Computed values

formula  symmetry  method  computed band gap E_g [eV]
BiGa2P  P-4m2  HSE06 hybrid DFT  0.00
NaO6Si2V  C2/c  r²SCAN+U  1.77